First-principles data

Task: estimate the r2SCAN with spin–orbit coupling result for β-AuSe [C2/m] (remark: The undoped crystal's own electrons and holes change the coefficient by 10 μV/K or more up to 10²⁰ per cm³ at 300 K, up to 10²⁰ at 600 K and up to 10²⁰ at 900 K, and the second set's often at heavier doping and lower temperature too. Those values, of which some even have their sign reversed, hang on the overlap, and on giving electrons and holes the same relaxation time. r2SCAN can close a real gap. HSE06 gives these bands a gap of 0.15 eV).
Answer: Seebeck coefficient at zero doping and 300 K with 1/τ(E) ∝ DOS(E) -82 μV K⁻¹, Seebeck coefficient at zero doping and 600 K with 1/τ(E) ∝ DOS(E) -80 μV K⁻¹ and Seebeck coefficient at zero doping and 900 K with 1/τ(E) ∝ DOS(E) -76 μV K⁻¹

Q: What does r2SCAN with spin–orbit coupling give for Cu$_{2}$HgGeTeS$_{3}$ [Cm] (remark: The undoped crystal's own electrons and holes change the coefficient by 10 μV/K or more up to 10¹⁸ per cm³ at 300 K, up to 10¹⁹ at 600 K and up to 10²⁰ at 900 K, and the second set's often at heavier doping and lower temperature too. Those values, of which some even have their sign reversed, hang on the gap, and on giving electrons and holes the same relaxation time. r2SCAN usually makes a gap too narrow. HSE06 gives these bands a gap of 0.80 eV)?
A: The Seebeck coefficient at zero doping and 300 K with 1/τ(E) ∝ DOS(E) is -294 μV K⁻¹, the Seebeck coefficient at zero doping and 600 K with 1/τ(E) ∝ DOS(E) is -130 μV K⁻¹ and the Seebeck coefficient at zero doping and 900 K with 1/τ(E) ∝ DOS(E) is -92 μV K⁻¹.

Q: What does HSE06 with spin–orbit coupling give for RbCu3S2 [C2/m]?
A: The Seebeck coefficient at zero doping and 900 K with 1/τ(E) ∝ DOS(E) is -832 μV K⁻¹.

Task: estimate the r2SCAN with spin–orbit coupling result for InSiP$_{3}$ [Pnma] (remark: The undoped crystal's own electrons and holes change the coefficient by 10 μV/K or more up to 10¹⁸ per cm³ at 300 K, up to 10¹⁹ at 600 K and up to 10²⁰ at 900 K, and the second set's often at heavier doping and lower temperature too. Those values, of which some even have their sign reversed, hang on the gap, and on giving electrons and holes the same relaxation time. r2SCAN usually makes a gap too narrow. HSE06 gives these bands a gap of 0.50 eV).
Answer: Seebeck coefficient at zero doping and 300 K with 1/τ(E) ∝ DOS(E) -63 μV K⁻¹, Seebeck coefficient at zero doping and 600 K with 1/τ(E) ∝ DOS(E) 31 μV K⁻¹ and Seebeck coefficient at zero doping and 900 K with 1/τ(E) ∝ DOS(E) 72 μV K⁻¹